WMo3N4 (space group P-6m2) by PBEsol (remark: without LO-TO splitting) => highest phonon wavenumber at q = 0 (without LO–TO splitting) 628 cm-1
MnNiC2O6 (space group R-3) by PET-OMat-S (machine-learned potential) => frequency of the lowest Γ-point optical mode (negative values denote imaginary frequencies) 174.6 cm-1